Simulation summary

Lanthanum on the zirconium site in m-ZrO2 (charge +1, spin 1, about C1 symmetry, nucleus: Zr with 7 O at 2.05 to 2.21 Å, 2.05 Å from the atom with the most spin) was studied in PBEsol on HSE06 geometries (remark: a lower, rearranged state exists; the isotropic part lacks core polarization), where its axial ⁹¹Zr hyperfine coupling b (A∥ = a + 2b) equals -0.20 MHz.